Calculated properties

r²SCAN run on NiAl₃ (nickel trialuminide) in No. 47, +0.8% (001) biaxial strain finished: length of lattice vector a = 2.805 Å, lattice constant b = 3.656 Å, c-axis length = 5.389 Å, D_calc = 4.195 g/cm^3, average nearest-neighbour interatomic distance = 2.605 Å, shortest bond length from Ni to its first coordination sphere = 2.633 Å [expt.: unstrained NiAl3 (Pnma): density 4 g/cm³]
HSE06 run on RbSc₂TlSe₄ in No. 187 finished: calculated E_g (direct) = 2.718 eV, orientationally averaged effective hole mass (harmonic average) = 0.578 m_e